## zinc indium aluminum oxide Zn2InAl3O8 (R-3m, No. 166)
GGA-PBEsol results
ΔH_f: -2.4 eV per atom

## VK3B2O6 (Pnnm, No. 58)
PBE+U results
ΔH_f: -2.5 eV per atom

## indium gallium sulfide InGaS2 (P-3m1, No. 164), +1.5% (0001) biaxial strain
PBE+D3(BJ) results
strain perpendicular to the (0001) plane: -0.886 %

## calcium scandium oxide Ca2Sc2O5 (Ima2, No. 46)
GGA-PBE results
wavenumber of the lowest-lying optical phonon at the Brillouin zone centre (negative if imaginary): -102.3 cm⁻¹